According to RPBE, a single Sn adatom at a B step (with a triangular microfacet) of Cu(111) (remark: the same calculation in r2SCAN+rVV10 missed its lab check on metal adatoms) has an adsorption energy at the step's foot, from the free atom (negative if bound) of -3.460 eV.
At the PBEsol on HSE06 geometries level, the (Si_Hf–Lu_Hf) defect complex in baddeleyite-type HfO2 (charge 0, spin 1/2, about C1 symmetry, nucleus: O with 1 Si at 1.74 Å, 1 Hf at 2.24 Å and 1 Lu at 2.85 Å, 2.12 Å from the atom with the most spin) (remark: a lower, rearranged state exists) shows an isotropic ¹⁷O hyperfine coupling a of -44.8 MHz, an axial ¹⁷O hyperfine coupling b (A∥ = a + 2b) of -68.6 MHz, a quadrupole coupling eQVzz/h of ¹⁷O of 7.51 MHz and a net spin on the atom (in its Voronoi cell) of 0.437 electrons.